Simulation summary

YSc6InN8 in R3m, no. 160, neutral N vacancy (site 6 of 8), pure-element reservoirs, 48-atom supercell; MACE-MPA-0 (machine-learned potential); energy of formation: 1.65 eV